First-principles data

KBe2(BO3)F2 [R-3c]
functional: r²SCAN+rVV10
formation energy per atom: -3.07 eV per atom

Sr3P4 [Fdd2, #43]
functional: r²SCAN+rVV10
formation energy per atom: -1.16 eV per atom